surface reaction H2(ad) → 2 H(ad) on Mo(321) with coadsorbed acetylacetonate (acac) at 2.4 nm⁻², 1.67 nm² cell, acac: acetylacetonate
functional: harmonic transition-state theory on RPBE//rev-vdW-DF2
remark: it may split as it lands
log10 of the forward rate constant in s⁻¹ (200 °C): 13.0
log10 of the forward rate constant in s⁻¹ (300 °C): 13.1
log10 of the forward rate constant in s⁻¹ (400 °C): 13.1

reaction Al(acac)I* → AlI* + acac* on Al-terminated NiAl(100), acac: acetylacetonate
functional: harmonic transition-state theory on RPBE//rev-vdW-DF2
log10 of the forward rate constant in s⁻¹ (200 °C): 6.5
log10 of the forward rate constant in s⁻¹ (300 °C): 7.8
log10 of the forward rate constant in s⁻¹ (400 °C): 8.7
log10 of the backward rate constant in s⁻¹ (300 °C, per site at unit coverages): 4.9

dissociation step *CH2C → *CH2 + *C on the Al-terminated (10-11) facet of Ni2Al3
functional: harmonic transition-state theory on optB88-vdW//rev-vdW-DF2
remark: the same calculation in rev-vdW-DF2 missed its lab check on barriers
log10 of the forward rate constant in s⁻¹ (200 °C): -3.7
log10 of the forward rate constant in s⁻¹ (300 °C): -0.7
log10 of the forward rate constant in s⁻¹ (400 °C): 1.4
log10 of the backward rate constant in s⁻¹ (300 °C, per site at unit coverages): -5.0

carbon-depositing step CCCHCHCC* → CCHCHCC* + C* on the (100) face of rhodium
functional: harmonic transition-state theory on r2SCAN+rVV10//rev-vdW-DF2
remark: the same calculation in rev-vdW-DF2 missed its lab check on barriers
log10 of the forward rate constant in s⁻¹ (200 °C): -0.9
log10 of the forward rate constant in s⁻¹ (300 °C): 1.7
log10 of the forward rate constant in s⁻¹ (400 °C): 3.5
log10 of the backward rate constant in s⁻¹ (300 °C, per site at unit coverages): -0.7

reaction Ru(C2H5)Cp(CO)2* + O* → Ru(C2H5)(CO)2* + cyclo[CH(O)CHCHCHCH]* on Ru(0001) precovered with 5.0 O per nm², A = 1.59 nm²
functional: harmonic transition-state theory on rev-vdW-DF2
remark: this method missed its lab check on clean surfaces' barriers; the barrier may be too high, as the path starts above the reactants' lowest state; only an estimate, as no saddle converged; may be too fast, as any rise to the separated fragments isn't counted
log10 of the forward rate constant in s⁻¹ (200 °C, per site at unit coverages): -7.0
log10 of the forward rate constant in s⁻¹ (300 °C, per site at unit coverages): -3.3
log10 of the forward rate constant in s⁻¹ (400 °C, per site at unit coverages): -0.7

surface step NH3* + Cl* → NH2* + HCl* on the Si/Ti-terminated (131) surface of C54 TiSi2, indexed with a < b < c
functional: harmonic transition-state theory on RPBE//rev-vdW-DF2
remark: freeing the products takes more than this barrier; a reactant or product has no intact minimum
log10 of the forward rate constant in s⁻¹ (200 °C, per site at unit coverages): -11.8
log10 of the forward rate constant in s⁻¹ (300 °C, per site at unit coverages): -7.7
log10 of the forward rate constant in s⁻¹ (400 °C, per site at unit coverages): -4.7

HCO(a) → CH(a) + O(a) on RuAl(110)-Al/Ru
functional: harmonic transition-state theory on r2SCAN+rVV10//rev-vdW-DF2
remark: the same calculation in rev-vdW-DF2 missed its lab check on barriers; the slab's lower magnetic state isn't used
log10 of the forward rate constant in s⁻¹ (200 °C): 7.5
log10 of the forward rate constant in s⁻¹ (300 °C): 8.5
log10 of the forward rate constant in s⁻¹ (400 °C): 9.2
log10 of the backward rate constant in s⁻¹ (300 °C, per site at unit coverages): -1.1

the reaction Al(C2H5)3* → Al(C2H5)2* + C2H5* on Al-terminated θ-CuAl2(001) precovered with 1.1 hfac per nm², 1.83 nm² cell, hfac: hexafluoroacetylacetonate
functional: harmonic transition-state theory on r2SCAN+rVV10//rev-vdW-DF2
remark: the same calculation in rev-vdW-DF2 missed its lab check on clean surfaces' barriers; the surface itself rearranges; may be too fast, as any rise to the separated fragments isn't counted
log10 of the forward rate constant in s⁻¹ (200 °C): 8.8
log10 of the forward rate constant in s⁻¹ (300 °C): 9.3
log10 of the forward rate constant in s⁻¹ (400 °C): 9.7
log10 of the reaction probability per collision from the gas (300 °C, if the layer doesn't block it): 0.0

reaction NH* + O* → OH* + N* on Al-terminated D023-ZrAl3(110)
functional: harmonic transition-state theory on optB88-vdW//rev-vdW-DF2
remark: the same calculation in rev-vdW-DF2 missed its lab check on barriers
log10 of the forward rate constant in s⁻¹ (200 °C, per site at unit coverages): -1.4
log10 of the forward rate constant in s⁻¹ (300 °C, per site at unit coverages): 1.1
log10 of the forward rate constant in s⁻¹ (400 °C, per site at unit coverages): 2.9
log10 of the backward rate constant in s⁻¹ (300 °C, per site at unit coverages): 7.1

the reaction Ir(CH2CHCH2)(CO)3* → Ir(CO)3* + CH2CHCH2* on Ir(211) precovered with 5.5 H per nm², 1.82 nm² cell
functional: harmonic transition-state theory on r2SCAN+rVV10//rev-vdW-DF2
remark: the same calculation in rev-vdW-DF2 missed its lab check on clean surfaces' barriers; an adsorbed state may be short-lived; it may split as it lands; the barrier may be far too high, as the path may not begin at the reactant's lowest pose; may be too fast, as any rise to the separated fragments isn't counted
log10 of the forward rate constant in s⁻¹ (200 °C): 8.6
log10 of the forward rate constant in s⁻¹ (300 °C): 9.3
log10 of the forward rate constant in s⁻¹ (400 °C): 9.7

the reaction Ni(iPr-amd)2* + H* → Ni(iPr-amd)* + HiPr-amd* on Ni/Si-terminated NiSi(010) (axes b < a < c), HiPr-amd: N,N'-diisopropylacetamidine, iPr-amd: N,N'-diisopropylacetamidinate
functional: harmonic transition-state theory on RPBE//rev-vdW-DF2
remark: the surface itself rearranges; the barrier may be far too high, as the path may not begin at the reactant's lowest pose; may include a sideways shift of the top layer, which this method favours; only an estimate, as no saddle converged
log10 of the forward rate constant in s⁻¹ (200 °C, per site at unit coverages): -9.9
log10 of the forward rate constant in s⁻¹ (300 °C, per site at unit coverages): -5.9
log10 of the forward rate constant in s⁻¹ (400 °C, per site at unit coverages): -3.1

reaction CO* → C* + O* on Si-terminated tetragonal WSi2(112) precovered with 9.6 CO per nm², A = 1.24 nm²
functional: harmonic transition-state theory on RPBE//rev-vdW-DF2
remark: the surface itself rearranges; an adsorbed state may be short-lived; the layer has a lower arrangement that the search missed; the search may have missed a lower arrangement of the layer; may include a further rebuilding of the surface; the layer is metastable; the reactant is unbound in this method, so this means little
log10 of the forward rate constant in s⁻¹ (200 °C): -4.3
log10 of the forward rate constant in s⁻¹ (300 °C): -1.4
log10 of the forward rate constant in s⁻¹ (400 °C): 0.6

reaction iPr-amd* → CH3CH(CH3)NCCH3* + CH3CH(CH3)N* on Co/Si-terminated CoSi2(110), iPr-amd: N,N'-diisopropylacetamidinate
functional: harmonic transition-state theory on rev-vdW-DF2
remark: this method missed its lab check on barriers
log10 of the forward rate constant in s⁻¹ (200 °C): 5.8
log10 of the forward rate constant in s⁻¹ (300 °C): 7.0
log10 of the forward rate constant in s⁻¹ (400 °C): 7.8
log10 of the backward rate constant in s⁻¹ (300 °C, per site at unit coverages): -3.4

the reaction Hf(HN(CH3)2)(N(CH3)2)2(NH2)* → Hf(N(CH3)2)2(NH2)* + HN(CH3)2* on Hf/N-terminated HfN(100)
functional: harmonic transition-state theory on r2SCAN+rVV10//rev-vdW-DF2
remark: the same calculation in rev-vdW-DF2 missed its lab check on barriers; the barrier may be far too high, as the top wasn't joined to the reactant; no saddle, as the path falls straight to the products
log10 of the forward rate constant in s⁻¹ (200 °C): 6.2
log10 of the forward rate constant in s⁻¹ (300 °C): 7.7
log10 of the forward rate constant in s⁻¹ (400 °C): 8.7
log10 of the backward rate constant in s⁻¹ (300 °C, per site at unit coverages): 6.3

reaction cyclo[CCHCHCHCHCH]* → cyclo[CCCHCHCHCH]* + H* on Ru/Si-terminated CsCl-type RuSi(110) precovered with 12.3 Si per nm², A = 0.97 nm²
functional: harmonic transition-state theory on RPBE//rev-vdW-DF2
remark: the surface itself rearranges; the barrier may be too high, as the path starts above the reactants' lowest state
log10 of the forward rate constant in s⁻¹ (200 °C): 4.3
log10 of the forward rate constant in s⁻¹ (300 °C): 5.7
log10 of the forward rate constant in s⁻¹ (400 °C): 6.7

the reaction SiH3CH3* → SiH2CH3* + H* on Si-terminated NiSi2(111) precovered with 5.2 CH2CHCH2 per nm², 1.15 nm² cell
functional: harmonic transition-state theory on RPBE//rev-vdW-DF2
remark: the surface itself rearranges; the layer has a lower arrangement that the search missed; the search may have missed a lower arrangement of the layer; the reactant is unbound in this method, so this means little
log10 of the forward rate constant in s⁻¹ (200 °C): -12.0
log10 of the forward rate constant in s⁻¹ (300 °C): -8.1
log10 of the forward rate constant in s⁻¹ (400 °C): -5.3

the reaction CH3CCH* → CH2CCH* + H* on Al/Cu-terminated η2-CuAl(001) (axes b < c < a)
functional: harmonic transition-state theory on r2SCAN+rVV10//rev-vdW-DF2
remark: the same calculation in rev-vdW-DF2 missed its lab check on barriers; the barrier may be too low, as DFT didn't follow the whole path
log10 of the forward rate constant in s⁻¹ (200 °C): -0.1
log10 of the forward rate constant in s⁻¹ (300 °C): 2.0
log10 of the forward rate constant in s⁻¹ (400 °C): 3.6
log10 of the backward rate constant in s⁻¹ (300 °C, per site at unit coverages): 3.9
log10 of the reaction probability per collision from the gas (300 °C): 0.0